Simulation summary

Formula, Symmetry, Theory, Remark, Energy of mixing from Bi2O2S and Sc2O2S in the I4/mmm structure [meV/atom]
BiScO2S, "Cmcm, orthorhombic", MACE-MPA-0 (machine-learned potential), doubtful: the cell and its end members may not have kept one structure, 33.29